Calculated properties

formula	space group	system	functional	result
Mg3Pd2In	P4/mmm	(110) surface, 6.6 Å film	GGA-PBEsol	N(E) within ~0.2 eV of EF 0.296 states/eV per atom
Ba3CrN3	P63/m	(0001) surface plane, t_film = 13.5 Å	SevenNet-0 (machine-learned potential)	surface energy per unit area 0.24 J/m²
NbNi4	Imma	(001) surface plane, t_film = 12.2 Å	BEEF-vdW	computed Eg 0.00 eV
Bi2InS4Cl	C2/m	(010) surface plane, t_film = 7.8 Å	HSE06	computed minimum direct band gap 3.318 eV